Calculated properties

| Crystal | Symmetry | Functional | Product of resistivity and electron mean free path along the least favourable axis [×10⁻¹⁶ Ω m²] |
|---|---|---|---|
| Au3CuGa2 | Pmmn | r2SCAN | 12.6 |